{"formula": "Bi1 Lu2 O6 Sb1", "sg": "R3, rhombohedral", "case": "+1% (0001) biaxial strain", "xc": "DFT-HSE06", "theoretical E_gap [eV]": 4.07}
{"formula": "SrLiBi", "sg": "P-6m2", "xc": "DFT-r2SCAN", "theoretical E_gap [eV]": 0.54}